Computed values

the gas-phase reaction Cu(hfac)2(thf) → Cu(hfac)2 + THF, hfac: hexafluoroacetylacetonato, thf: tetrahydrofuran
functional: PBE0-D3(BJ)
R(Cu-O_LG) in the reactant, LG = leaving group: 2.302 Å
cumulative Wiberg-Mayer bond order of the leaving ligand to the remaining fragment: 0.08
inverse compliance constant of the breaking bond: 33 N/m
QTAIM charge of the leaving ligand in the reactant: 0.04 e
electronic bond dissociation energy without fragment relaxation: 69 kJ mol⁻¹